DFT results

HSE06 hybrid DFT predicts that V_O + 2 H near the a-Al2O3/a-InGaZn4O7 interface (1.0 Å into the amorphous InGaZn4O7 from interface 1) (remark: one site in one model; a lower structure may be missing; the passivant doesn't stay bonded at the defect; not checked against measurements) has a binding energy relative to 2 separated H interstitials 6.9 Å deep in amorphous InGaZn4O7 (positive for binding), with the Fermi level at the a-InGaZn4O7 VBM of -0.95 eV and an Eb (positive = bound) vs. 2 isolated interstitial H atoms 6.9 Å into a-InGaZn4O7, EF at midgap of a-InGaZn4O7 of -0.95 eV.